BOF in Pca21
functional: r2SCAN+D4
barrier height for layer gliding: 3.41 meV Å⁻²
interlayer sliding barrier (at the harder gap if there are two): 3.41 meV Å⁻²

La2CuGaSi in Cmcm
functional: DFT (PBEsol)
volumetric mass density: 6.38 g/cc
density of states at the Fermi level: 0.67 per eV per atom

ZnGaON in P3m1, trigonal
functional: hybrid DFT (HSE06)
calculated lowest direct bandgap: 2.64 eV
volumetric mass density: 5.90 g/cc
energy relative to the most stable decomposition products: -5 meV per atom

cubic perovskite CsCaCl₃
functional: r2SCAN+rVV10
volumetric mass density: 3.00 g/cc
energy relative to the most stable decomposition products: -19 meV per atom
E_coh: 4.08 eV atom⁻¹
experiment: density 2.9 g/cm³

3R-AgInO₂
functional: r2SCAN+rVV10
ΔEf: -1.27 eV atom⁻¹

TlOCl in P4/nmm
functional: r2SCAN+rVV10
calculated E_gap: 0.00 eV

Ba defect in Ga₁₈In₁₈N₃₆ (layer thickness 10 nm)
functional: VASP (PBE+U)
trap energy ET − EV: 1.042 eV
log10 of the Shockley–Read–Hall lifetime: -9.99 s
log10 internal QE at 10 A/cm^2 drive: -2.29 %

Th₂Ir₂Pb in P4/mbm, tetragonal, (201) surface plane
functional: RPBE
remark: on (201), nearest to Ir and Th
dissociative adsorption barrier of gas-phase N₂ (RPBE): 1.55 eV
RPBE activation energy for N₂* dissociation: 1.65 eV
ETS for N₂ dissociation in RPBE: 1.55 eV
DFT-RPBE energy of side-by-side N₂ dissociation products: 0.12 eV

GdNiGa₄ in Cmcm, orthorhombic
functional: DFT (r2SCAN)
magnetic moment: 0.00 μB/atom

KSO₃Cl in P2₁/m, monoclinic
functional: r2SCAN+rVV10
volumetric mass density: 2.31 g/cc
energy relative to the most stable decomposition products: 25 meV per atom
E_coh: 3.95 eV atom⁻¹

hcp Tc in P63/mmc
functional: DFT (PBE)
ΔEf: 0.00 eV atom⁻¹

ordered Sn₀.₅Si₀.₅S₂ in C2/m, monoclinic
functional: r2SCAN+rVV10
calculated lowest direct bandgap: 1.38 eV